Ba2GdInS5 (Cmc21) | r2SCAN+rVV10 | electric field gradient (EFG) Vzz at gadolinium nuclei -4.63 ×10²¹ V/m² | η of the EFG at Gd 0.88 | absolute value of the nuclear quadrupole coupling constant of gadolinium 142 MHz | highest ν_NQR(Gd) 79.8 MHz | electric field gradient (EFG) Vzz at indium nuclei 11.6 ×10²¹ V/m² | η of the EFG at In 0.76
FeGaAl (I4mm) | DFT-r2SCAN | electric field gradient (EFG) Vzz at iron nuclei -3.21 ×10²¹ V/m² | η of the EFG at Fe 0.07 | electric field gradient (EFG) Vzz at gallium nuclei -3.07 ×10²¹ V/m² | η of the EFG at Ga 0.17 | absolute value of the nuclear quadrupole coupling constant of gallium 12.7 MHz | highest ν_NQR(Ga) 6.38 MHz
Zr6Ag7F31 (R-3) | DFT-r2SCAN | elastic constant C15 1.6 GPa
Pd3Hf2Sc (Imma) | DFT-r2SCAN | ε2 at 3 eV excluding the intraband (Drude) term 5.1 | ε2 at 5 eV excluding the intraband (Drude) term 12
AuSrBaI (R3m) | r2SCAN+rVV10 | electric field gradient (EFG) Vzz at barium nuclei -4.73 ×10²¹ V/m² | η of the EFG at Ba 0.00 | absolute value of the nuclear quadrupole coupling constant of barium 27.0 MHz | highest ν_NQR(Ba) 13.5 MHz | electric field gradient (EFG) Vzz at strontium nuclei -1.08 ×10²¹ V/m² | η of the EFG at Sr 0.00
Sn2CaCs3F9 (P-3m1) | r2SCAN + SOC | magnitude of the valence-band spin splitting 0.00 meV | spin-splitting coefficient αVB 0.00 eV Å | ΔSO (conduction band) 0.38 eV | spin splitting ΔCB 0.00 meV | conduction-band spin-splitting coefficient α 0.00 eV Å
K3NaW2O8 (C2/c) | DFT-r2SCAN | average electron effective mass 2.80 mₑ
Ti3SnH2 (Ama2) | DFT-r2SCAN | electric field gradient (EFG) Vzz at tin nuclei 1.58 ×10²¹ V/m² | η of the EFG at Sn 0.43